transition-state theory on ωB97M-V//r2SCAN+rVV10 predicts that the reaction PH2(tBu) → C4H10P* + H* (by P-H scission, with the H going to the surface's O, opening one of the surface's Si-O bonds; PH2(tBu) = (tert-butyl)phosphine) on amorphous SiO2 surface with an OH density of 4.1 nm⁻² (1.45 nm² cell, gas at 10 Pa) (remark: r2SCAN+rVV10 missed its lab check on sticking probabilities; a lower path may exist; one patch of a glass that a learned potential made; the slab has a lower form; with estimated vibrations) has an Arrhenius activation energy of the reaction from the adsorbed state at 250 °C of 2.70 eV, a base-10 logarithm of the unimolecular rate constant from the adsorbed state in s⁻¹ at 250 °C of -14.8, a log10 of the reverse rate constant in s⁻¹ at 250 °C of 0.1 and a log10 of the forward rate per site in s⁻¹ at 250 °C, ignoring the reverse reaction of -20.2.
transition-state theory on r2SCAN+rVV10 gives the reaction N-H* + Mo(NtBu)2(NMe2)2 → N-Mo(NtBu)2(NMe2)* + HNMe2 (Mo(NtBu)2(NMe2)2 = bis(tert-butylimido)bis(dimethylamido)molybdenum) at a full inhibitor layer of acetic acid (bound by AcOH + NH2* → C2H3O2* + NH3; 4.3 per nm²), less one molecule per cell, on amorphous Si3N4 with 4.3 NH2 and 4.3 NH per 100 Å² of surface (1.16 nm² cell, gas at 10 Pa) (remark: not checked against measurements; an unconfirmed saddle; its edge-sharing tetrahedra may be unusually reactive; one patch of a glass that a learned potential made; the slab has a lower form; with estimated vibrations) an Arrhenius activation energy of the reaction from the adsorbed state at 250 °C of 1.60 eV, a log10 of the prefactor of the reaction from the adsorbed state in s⁻¹ at 250 °C of 9.3, a base-10 logarithm of the unimolecular rate constant from the adsorbed state in s⁻¹ at 250 °C of -6.1, a log10 of the reverse rate constant in s⁻¹ at 250 °C of 9.1 and a decadic logarithm of the reaction probability per incident molecule at 250 °C of -17.4.